First-principles data

| crystal | system | theory | remark | Fermi level above the amorphous In2O3 VBM at which charge states 0 and -2 have equal formation energy [eV] |
|---|---|---|---|---|
| interstitial O atom in the vicinity of the a-HfO2/a-In2O3 interface | interface 2, depth 3.4 Å into a-HfO2, CN(Hf) = 3 and CN(O) = 1 for charge 0, CN(Hf) = 3 for charge -2 | TASK | one site in one model; its depth differs with its charge; the same calculation in HSE06 missed its lab check | 1.52 |